DFT results

Formula & Symmetry & Case & Theory & Theoretical energy gap [eV] \\
\hline
rhombohedral Al3LuO6 & R3 & -0.8% uniaxial strain along [1-100] & AM05 & 4.82 \\